NiAl (CsCl prototype), Σ3 (111)[1-10] symmetric tilt grain boundary, Co on Ni site, site of lowest segregation energy, one solute atom per 0.57 nm² by r2SCAN -> closest Co-Al separation at the solute atom 2.48 Å, closest Co-Ni separation at the solute atom 2.75 Å, Bader charge of the Co solute -1.67 e, Hirshfeld magnetic moment of the Co solute 0.99 μB, Voronoi volume of the Co solute 11.8 Å3